Calculated properties

wurtzite AlN (P63mc), Cr on Al's site, charge -2, spin 5/2, about C3v symmetry, nucleus: Al with 4 N at 1.81 to 1.92 Å, 3.09 Å from the atom with the most spin, mean of 6 alike | PBEsol on HSE06 geometries | ²⁷Al quadrupolar coupling constant: -6.86 MHz | net spin within the atom's Voronoi cell: 0.040 electrons
alpha-Al2O3 (R-3c), La on Al's site next to Y on Al's site, charge +2, spin 1, about C1 symmetry, nucleus: Al with 5 O at 1.78 to 2.01 Å, 2.28 Å from the atom with the most spin | DD-PBE0 on HSE06 geometries | ²⁷Al quadrupolar coupling constant: 7.66 MHz | net spin within the atom's Voronoi cell: -0.007 electrons